First-principles data

splitting of CH3C(C)CCH2* into co-products CH3CC* and CH2C* on the (0001) face of ruthenium by optB88-vdW//rev-vdW-DF2 (remark: the same calculation in rev-vdW-DF2 missed its lab check) → activation barrier from the adsorbed reactant 0.92 eV